DFT results

transition-state theory on rev-vdW-DF2//r2SCAN+rVV10 predicts that H2 adsorbed on a full inhibitor layer of methanesulfonic acid (bound by MeSO3H + OH* → CH3SO3* + H2O; 3.4 per nm²) on amorphous SiO2 with 4.1 OH per nm² (1.45 nm² cell, gas at 10 Pa) (remark: r2SCAN+rVV10 missed its lab check on layers' densities and losses; one patch of a glass that a learned potential made; the slab has a lower form) has a log10 of the equilibrium fractional coverage by the intact molecule, ignoring reactions (250 °C) of -7.4.
GGA-PBEsol gives wurtzite AlN with Li on 4.17% of the cation sites and Hf on 8.33% of the cation sites (stress-free, one quasi-random Al42Hf4Li2N48 cell) a longitudinal sound speed along c at open circuit of 8.91 km/s.